First-principles data

compound; case; method; remark; result
fluorinated monoclinic HfO2(-111) with 18.3 × 10¹⁴ F atoms/cm²; one impact of a neutral 35 eV Ar atom, incident along the normal, on a line that passes 1.14 Å from F 1.0 Å above the top and 1.30 Å from Hf 0.5 Å below the top, slab at 0 K, depths below the host's highest atom, negative above it; r2SCAN molecular dynamics; one trajectory, not a mean; "kinetic energy of the projectile at t = 29 fs 14.30 eV; kinetic energy of the projectile at t = 39.8 fs 6.37 eV; kinetic energy of the projectile at t = 78.3 fs 3.10 eV; kinetic energy of the projectile at t = 107.6 fs 4.55 eV; kinetic energy of the projectile at t = 121.3 fs 4.79 eV; kinetic energy of the projectile at t = 148.2 fs 4.80 eV"
bare W(110); one impact of a neutral 25 eV Ar atom, incident along the normal, aimed at a point 0.1 Å from the middle of the widest gap between the top atoms, on a line that passes 1.57 Å from W at the top and 1.73 Å from W at the top, slab at 0 K, depths below the host's highest atom, negative above it; r2SCAN molecular dynamics; one trajectory, not a mean; "kinetic energy of the projectile at t = 57.6 fs 1.22 eV; kinetic energy of the projectile at t = 76.3 fs 3.69 eV; kinetic energy of the projectile at t = 90.8 fs 4.59 eV; kinetic energy of the projectile at t = 117.9 fs 4.86 eV; kinetic energy of the projectile at t = 131.3 fs 4.84 eV"